Calculated properties

Task: estimate the HSE06 result for a neutral Mg-on-Cd antisite (next to 3 S and 1 Se) in MgCd4S3Se2 (P1) (30-atom cell).
Answer: computed widest band gap in the vicinity of the Fermi level 1.889 eV and computed HOMO-LUMO gap 1.889 eV